Simulation summary

According to DFT (r2SCAN), the (011) face of Ba4MgSi2N6 (Fddd) (terminated by Ba over Ba and N) has an outer atoms move out from slab middle (Ba) of -0.09 Å.

At the DFT (r2SCAN) level, the (100) face of YAu3 intermetallic (Pmmn) (terminated by YAu3 over YAu3) shows an outer atoms move out from slab middle (Y) of -0.16 Å.